{"compound": "MgZnO2 (Pmc21) with Mo on 12.5% of the Mg sites (2.6×10²¹ cm⁻³)", "system": "ordered alloy, periodic array of neutral dopants, at the undoped r2SCAN lattice, site symmetry 1, no spin-orbit coupling", "method": "HSE06 on r2SCAN geometries", "remark": "not checked against measurements; the host is distorted throughout the cell; another form is close in energy, and other methods may prefer it", "calculated mean energy of the third-lowest majority-spin impurity band in the gap (above the valence band edge) [eV]": 2.64, "calculated bottom of the third-lowest majority-spin impurity band in the gap (above the valence band edge) [eV]": 2.39, "calculated top of the third-lowest majority-spin impurity band in the gap (above the valence band edge) [eV]": 2.71, "filling of the third-lowest majority-spin impurity band in the gap [%]": 100, "share on Mo of the third-lowest majority-spin impurity band in the gap [%]": 43, "share on Mo's neighbors of the third-lowest majority-spin impurity band in the gap [%]": 17}